{"compound": "Pd3B/Si(110) Schottky junction", "method": "DFT (r2SCAN)", "specific interfacial energy [J/m²]": -0.62}
{"compound": "Te2O5(001) covered by GaSe(0001) (P63/mmc)", "method": "r²SCAN+rVV10 with HSE06 band edges", "valence band offset Ev(GaSe) − Ev(Te2O5) [eV]": 2.95, "conduction band offset Ec(GaSe) − Ec(Te2O5) [eV]": 1.41}